Computed values

According to r²SCAN+rVV10, TlPdSe (C2/m) has a mean Bader atomic volume of thallium of 27.4 Å³, a mean Bader atomic volume of palladium of 18.1 Å³ and a mean Bader atomic volume of selenium of 26.5 Å³.
At the r²SCAN+rVV10 level, HgIF (P2$_{1}$/m, no. 11) shows a mean Bader atomic volume of mercury of 21.6 Å³, a mean Bader atomic volume of iodine of 41.9 Å³ and a mean Bader atomic volume of fluorine of 13.1 Å³.
According to r²SCAN+U, CuAl$_{2}$O$_{4}$ (I4$_{1}$/amd, no. 141) has a mean Bader atomic volume of copper of 10.2 Å³, a mean Bader atomic volume of aluminum of 3.2 Å³ and a mean Bader atomic volume of oxygen of 12.2 Å³.
At the DFT-r2SCAN level, LiAc$_{4}$PtO$_{8}$ (Cmmm, no. 65) shows a mean Bader atomic volume of lithium of 3.9 Å³, a mean Bader atomic volume of platinum of 19.1 Å³, a mean Bader atomic volume of actinium of 21.3 Å³ and a mean Bader atomic volume of oxygen of 14.6 Å³.
At the DFT-r2SCAN level, SrNi$_{5}$Sb$_{2}$ (Immm, no. 71) shows a mean Bader atomic volume of strontium of 17.4 Å³, a mean Bader atomic volume of nickel of 14.2 Å³ and a mean Bader atomic volume of antimony of 22.4 Å³.
At the DFT-r2SCAN level, Mg$_{3}$Pd$_{2}$Zn$_{2}$Ga$_{4}$ (P-3m1, no. 164) shows a mean Bader atomic volume of magnesium of 6.1 Å³, a mean Bader atomic volume of palladium of 24.6 Å³, a mean Bader atomic volume of zinc of 19.6 Å³ and a mean Bader atomic volume of gallium of 21.0 Å³.
According to DFT-r2SCAN, CoPd (R-3m, no. 166) has a mean Bader atomic volume of cobalt of 11.4 Å³ and a mean Bader atomic volume of palladium of 14.8 Å³.
According to DFT-r2SCAN, Sc4V2Al3C3 (C2/c) has a mean Bader atomic volume of scandium of 10.7 Å³, a mean Bader atomic volume of vanadium of 10.9 Å³, a mean Bader atomic volume of aluminum of 24.6 Å³ and a mean Bader atomic volume of carbon of 14.4 Å³.
At the DFT-r2SCAN level, Pt4AlSi (P4/mmm) shows a mean Bader atomic volume of platinum of 20.6 Å³, a mean Bader atomic volume of aluminum of 4.1 Å³ and a mean Bader atomic volume of silicon of 7.5 Å³.
According to DFT-r2SCAN, Ag4AuZn10 (C2/m) has a mean Bader atomic volume of silver of 18.7 Å³, a mean Bader atomic volume of gold of 21.9 Å³ and a mean Bader atomic volume of zinc of 14.6 Å³.
At the DFT-r2SCAN level, CsPdHg3 (Pm-3m) shows a mean Bader atomic volume of cesium of 36.3 Å³, a mean Bader atomic volume of palladium of 20.0 Å³ and a mean Bader atomic volume of mercury of 33.3 Å³.
According to DFT-r2SCAN, TiFeNiIr (Pmmm, no. 47) has a mean Bader atomic volume of titanium of 8.8 Å³, a mean Bader atomic volume of iron of 11.4 Å³, a mean Bader atomic volume of nickel of 12.4 Å³ and a mean Bader atomic volume of iridium of 19.2 Å³.
According to DFT-r2SCAN, SrRh$_{2}$Zn$_{2}$ (I4/mmm, no. 139) has a mean Bader atomic volume of strontium of 18.1 Å³, a mean Bader atomic volume of rhodium of 22.3 Å³ and a mean Bader atomic volume of zinc of 15.9 Å³.
At the r²SCAN+rVV10 level, C$_{16}$H$_{10}$O$_{4}$ (P-1, no. 2) shows a mean Bader atomic volume of carbon of 9.2 Å³, a mean Bader atomic volume of hydrogen of 6.2 Å³ and a mean Bader atomic volume of oxygen of 14.4 Å³.
At the DFT-r2SCAN level, LaAu$_{4}$GaAl$_{8}$ (I4/mmm, no. 139) shows a mean Bader atomic volume of lanthanum of 22.3 Å³, a mean Bader atomic volume of gold of 36.9 Å³, a mean Bader atomic volume of gallium of 26.0 Å³ and a mean Bader atomic volume of aluminum of 8.6 Å³.
At the DFT-r2SCAN level, BaSrZn$_{2}$F$_{8}$ (I-4, no. 82) shows a mean Bader atomic volume of barium of 23.1 Å³, a mean Bader atomic volume of strontium of 16.4 Å³, a mean Bader atomic volume of zinc of 10.5 Å³ and a mean Bader atomic volume of fluorine of 15.6 Å³.